According to WC, L10 CuNi (remark: doubtful) has a net spin moment of 0.08 Bohr magnetons per atom.